Calculated properties

Within r²SCAN+rVV10, a surface W atom (bonded to 10 W, and to O of the adsorbate; 0.1 Å above the adsorbate-free surface's top heavy atom; one of 2 alike) beside intact adsorbed tricarbonyl(2,3-dimethylbutadiene)ruthenium on clean W(110) surface (at a coverage of 0.88/nm²) (remark: at best metastable, as a reacted form is lower) is found to have a shortest bond length W-W of 2.69 Å, a longest bond length W-W of 3.24 Å and a bond length W-O (to the adsorbate) of 2.26 Å.